Computed values

HSE06+D3(BJ) run on GeH3BrClF in Pnma finished: volume = 20.1 A^3/atom
rVV10 run on Ti3HfCN3 in P4/mmm, +4.5% uniaxial strain along [110] finished: DOS within ~0.2 eV of EF = 0.411 states/eV per atom
r2SCAN+D3(BJ)-ATM run on C12H8O4S4 in C2221, +2.4% biaxial strain in the (001) plane finished: strain energy = 1.708 meV/atom, average in-plane stress (tensile positive) = 0.881 GPa
GFN1-xTB (tight binding) run on SnSi6CGe6 in Cm finished: DOS within ~0.4 eV of EF = 0.098 states/eV per atom
PBEsol+D3(BJ) run on Ga2NP in R3m, at 8 GPa finished: theoretical bandgap energy = 0.00 eV
PBEsol+DMFT run on Pd6SbTe2 in I4mm, -1% biaxial strain in the (001) plane finished: maximum dynamically screened moment of a d shell in the paramagnetic state = 0.033 μB, max. d-shell μ_inst = 0.719 μB, quasiparticle mass enhancement 1/Z = 1.040
LDA run on WPt6Ti5 in Cmmm finished: DOS within ~0.4 eV of EF = 0.839 states/eV per atom
r2SCAN run on Pb2SiC in R3m, at 1.5 GPa finished: theoretical bandgap energy = 0.00 eV
PET-OMat-S (machine-learned potential) run on Co4Pd3 in I4/mmm finished: modulus of rigidity (Hill average) = 75.86 GPa, Young's modulus E in the Hill approximation = 198.3 GPa, elastic tensor component C11 = 295.8 GPa, elastic tensor component C12 = 83.78 GPa, elastic tensor component C13 = 137.8 GPa, elastic tensor component C33 = 232.8 GPa
mTASK run on MgMnSe2 in P-4m2, +2% biaxial strain in the (001) plane (remark: doubtful: the cells may be in different spin or electronic states, so their differences needn't come from the stated change) finished: highest spin magnetic moment among all atomic sites = 4.591 μB
PBEsol+DMFT run on BaMn2NP in Cmcm (remark: not the ground state) finished: maximum dynamically screened moment of a d shell in the paramagnetic state = 2.326 μB, max. d-shell μ_inst = 2.903 μB
r2SCAN+D3(BJ) run on C2H2N2O in Pnma finished: volume = 10.8 A^3/atom